{"formula": "bare TiN(100)", "case": "reaction WF6 → WF5* + F* at a full inhibitor layer of bis(dimethylamino)dimethylsilane (bound by SiMe2(NMe2)2 → SiC4H12N* + C2H6N*; 1.1 per nm²), 1.78 nm² cell, gas at 10 Pa", "xc": "transition-state theory on r2SCAN+rVV10", "remark": "not checked against measurements; with estimated vibrations", "Arrhenius activation energy of the reaction from the adsorbed state (400 °C) [eV]": 0.73, "log10 of the prefactor of the reaction from the adsorbed state in s⁻¹ (400 °C)": 13.3, "log10 of the rate constant of the reaction from the adsorbed state in s⁻¹ (400 °C)": 7.8, "log10 of the reverse rate constant in s⁻¹ (400 °C)": -1.9, "log10 of the reaction probability per collision (400 °C)": 0.0}
{"formula": "a-TiO2 (4.1 OH/nm²)", "case": "reaction [C4H9S]* + Ru(EtCp)2 → EtCp* + [C4H9S]Ru(EtCp) (Ru(EtCp)2 = bis(ethylcyclopentadienyl)ruthenium) at a full inhibitor layer of butanethiol (bound by BuSH + OH* → C4H9S* + H2O; 2.7 per nm²), 1.46 nm² cell, gas at 10 Pa", "xc": "transition-state theory on r2SCAN+rVV10", "remark": "not checked against measurements; from a constrained structure, not a true saddle; one patch of a glass that a learned potential made; the constraint may raise the top; the products lie above the transition state; with estimated vibrations", "Arrhenius activation energy of the reaction from the adsorbed state (250 °C) [eV]": 1.96, "log10 of the prefactor of the reaction from the adsorbed state in s⁻¹ (250 °C)": 12.7, "log10 of the rate constant of the reaction from the adsorbed state in s⁻¹ (250 °C)": -6.2, "log10 of the reaction probability per collision (250 °C)": -17.4}
{"formula": "amorphous SiO2 with 4.1 OH per nm²", "case": "reaction [C4H12NSi]* + Ru(dmbd)(CO)3 → [C4H12NSi]Ru(dmbd)(CO)2* + CO (Ru(dmbd)(CO)3 = tricarbonyl(2,3-dimethylbutadiene)ruthenium) at a full inhibitor layer of bis(dimethylamino)dimethylsilane (bound by SiMe2(NMe2)2 + H* → SiC4H12N* + C2H7N; 2.1 per nm²), 1.45 nm² cell, gas at 10 Pa", "xc": "transition-state theory on r2SCAN+rVV10", "remark": "not checked against measurements; an unconfirmed saddle; one patch of a glass that a learned potential made; the slab has a lower form; with estimated vibrations", "Arrhenius activation energy of the reaction from the adsorbed state (250 °C) [eV]": 1.83, "log10 of the prefactor of the reaction from the adsorbed state in s⁻¹ (250 °C)": 11.1, "log10 of the rate constant of the reaction from the adsorbed state in s⁻¹ (250 °C)": -6.6, "log10 of the reverse rate constant in s⁻¹ (250 °C)": 7.6, "log10 of the reaction probability per collision (250 °C)": -19.0}
{"formula": "clean (110) surface of tungsten", "case": "reaction APTES → C9H22NO3Si* + H* (by C-H scission; APTES = (3-aminopropyl)triethoxysilane), 1.13 nm² cell, gas at 10 Pa", "xc": "transition-state theory on rev-vdW-DF2//r2SCAN+rVV10", "remark": "this method missed its lab check on sticking probabilities; with estimated vibrations", "Arrhenius activation energy of the reaction from the adsorbed state (250 °C) [eV]": 0.27, "log10 of the rate constant of the reaction from the adsorbed state in s⁻¹ (250 °C)": 10.2, "log10 of the reverse rate constant in s⁻¹ (250 °C)": 4.0, "log10 of the reaction probability per collision (250 °C)": 0.0}
{"formula": "amorphous Si3N4 with 4.3 NH2 and 4.3 NH per nm²", "case": "reaction N-H* + WF6 → N-WF5* + HF, 1.16 nm² cell, gas at 10 Pa", "xc": "transition-state theory on HSE06-D3(BJ)//r2SCAN+rVV10", "remark": "r2SCAN+rVV10 missed its lab check on sticking probabilities; its edge-sharing tetrahedra may be unusually reactive; one patch of a glass that a learned potential made; the adsorbed molecule has a nearly broken bond; the saddle may be that of another motion; the slab has a lower form", "Arrhenius activation energy of the reaction from the adsorbed state (250 °C) [eV]": 0.56, "log10 of the rate constant of the reaction from the adsorbed state in s⁻¹ (250 °C)": 10.5}
{"formula": "bare Ru(0001)", "case": "reaction HfCl4 → HfCl3* + Cl* at a full inhibitor layer of aniline (bound by aniline → C6H6N* + ½ H2; 1.9 per nm²), 1.57 nm² cell, gas at 10 Pa", "xc": "transition-state theory on r2SCAN+rVV10", "remark": "not checked against measurements; with estimated vibrations", "Arrhenius activation energy of the reaction from the adsorbed state (250 °C) [eV]": 0.05, "log10 of the prefactor of the reaction from the adsorbed state in s⁻¹ (250 °C)": 13.1, "log10 of the rate constant of the reaction from the adsorbed state in s⁻¹ (250 °C)": 12.7, "log10 of the reverse rate constant in s⁻¹ (250 °C)": 10.0, "log10 of the forward rate per site in s⁻¹, ignoring the reverse reaction (250 °C)": 4.1}
{"formula": "a-Al2O3 (7.2 OH/nm²)", "case": "reaction [C6H13S]* + Mo(CO)6 → [C6H13S]Mo(CO)5* + CO at a full inhibitor layer of hexanethiol (bound by HexSH + OH* → C6H13S* + H2O; 4.5 per nm²), less one molecule per cell,, 1.11 nm² cell, gas at 10 Pa", "xc": "transition-state theory on r2SCAN+rVV10", "remark": "not checked against measurements; one patch of a glass that a learned potential made; the slab has a lower form; with estimated vibrations", "Arrhenius activation energy of the reaction from the adsorbed state (250 °C) [eV]": 2.42, "log10 of the prefactor of the reaction from the adsorbed state in s⁻¹ (250 °C)": 12.3, "log10 of the rate constant of the reaction from the adsorbed state in s⁻¹ (250 °C)": -11.0, "log10 of the reverse rate constant in s⁻¹ (250 °C)": 3.8, "log10 of the reaction probability per collision (250 °C)": -23.3}
{"formula": "Cu2O(100) with 5.6 bridging OH per nm² (a model of copper's native oxide)", "case": "reaction [C2H5O]* + Ru(tmm)(CO)3 → [C2H5O]Ru(tmm)(CO)2* + CO (Ru(tmm)(CO)3 = tricarbonyl(trimethylenemethane)ruthenium) at a full inhibitor layer of ethanol (bound by EtOH + OH* → C2H5O* + H2O; 5.6 per nm²), 1.43 nm² cell, gas at 10 Pa", "xc": "transition-state theory on optB88-vdW//r2SCAN+rVV10", "remark": "not checked against measurements; from a constrained structure, not a true saddle; with estimated vibrations", "Arrhenius activation energy of the reaction from the adsorbed state (250 °C) [eV]": 4.05, "log10 of the rate constant of the reaction from the adsorbed state in s⁻¹ (250 °C)": -26.1, "log10 of the reaction probability per collision (250 °C)": -39.8}
{"formula": "dimerized (100) face of Si0.5Ge0.5 (2×1 reconstruction, every dimer atom singly Cl-terminated)", "case": "reaction Cl* + AsH3 → AsH2* + HCl, 1.22 nm² cell, gas at 10 Pa", "xc": "transition-state theory on r2SCAN+rVV10", "remark": "this method missed its lab check on sticking probabilities; one random arrangement of the alloy", "Arrhenius activation energy of the reaction from the adsorbed state (250 °C) [eV]": 0.95, "log10 of the prefactor of the reaction from the adsorbed state in s⁻¹ (250 °C)": 10.8, "log10 of the rate constant of the reaction from the adsorbed state in s⁻¹ (250 °C)": 1.7, "log10 of the reverse rate constant in s⁻¹ (250 °C)": 7.6, "log10 of the reaction probability per collision (250 °C)": -11.7}
{"formula": "wurtzite-structure (B4) CoO(0001) with 5.7 bridging OH per nm², standing in for the native oxide of cobalt", "case": "reaction O-H* + Ru(tmm)(CO)3 → O-Ru(CO)3(tmm·H)* (Ru(tmm)(CO)3 = tricarbonyl(trimethylenemethane)ruthenium) at a full inhibitor layer of acetic acid (bound by AcOH + OH* → C2H3O2* + H2O; 5.7 per nm²), less one molecule per cell,, 1.40 nm² cell, gas at 10 Pa", "xc": "transition-state theory on optB88-vdW//r2SCAN+rVV10", "remark": "not checked against measurements; a higher saddle may lie on the way; an unconfirmed saddle; this method nearly closes the oxide's gap; with estimated vibrations", "Arrhenius activation energy of the reaction from the adsorbed state (250 °C) [eV]": 1.42, "log10 of the rate constant of the reaction from the adsorbed state in s⁻¹ (250 °C)": -1.2, "log10 of the reaction probability per collision (250 °C)": -11.5}
{"formula": "amorphous WO3 with 4.1 OH/nm² (model of the native oxide on W)", "case": "reaction C2H3O2* + H2O → AcOH + OH* at a full inhibitor layer of acetic acid (bound by AcOH + OH* → C2H3O2* + H2O; 3.4 per nm²), 1.46 nm² cell, gas at 10 Pa", "xc": "transition-state theory on rev-vdW-DF2//r2SCAN+rVV10", "remark": "r2SCAN+rVV10 missed its lab check on layers' densities and losses; a higher saddle may lie on the way; one patch of a glass that a learned potential made; other bonds change too", "Arrhenius activation energy of the reaction from the adsorbed state (250 °C) [eV]": 1.73, "log10 of the rate constant of the reaction from the adsorbed state in s⁻¹ (250 °C)": -3.9, "log10 of the reverse rate constant in s⁻¹ (250 °C)": -5.6}
{"formula": "bare Cu(111)", "case": "reaction HfCp2Me2 → Hf(C5H5)2Me* + Me* (HfCp2Me2 = bis(cyclopentadienyl)dimethylhafnium), 0.88 nm² cell, gas at 10 Pa", "xc": "transition-state theory on rev-vdW-DF2//r2SCAN+rVV10", "remark": "this method missed its lab check on sticking probabilities; a lower path may exist; with estimated vibrations", "Arrhenius activation energy of the reaction from the adsorbed state (250 °C) [eV]": 0.87, "log10 of the rate constant of the reaction from the adsorbed state in s⁻¹ (250 °C)": 3.1, "log10 of the reverse rate constant in s⁻¹ (250 °C)": 5.7, "log10 of the forward rate per site in s⁻¹, ignoring the reverse reaction (250 °C)": -4.1}